Calculated properties

[DFT-HSE06] CuInSTe in R3m, #160: lowest zone-centre optic mode frequency (negative when imaginary) = 36.91 cm-1
[DFT-r2SCAN] Sr₂MgAl₇ in P4̄m2, #115: lowest zone-centre optic mode frequency (negative when imaginary) = 59.73 cm-1
[DFT-PBEsol] Sr₃SnS₄ in Pm3̄m, #221: lowest zone-centre optic mode frequency (negative when imaginary) = -106.8 cm-1
[rev-vdW-DF2] Li₂MoTe₄ in I4̄2m, #121: lowest zone-centre optic mode frequency (negative when imaginary) = 21.49 cm-1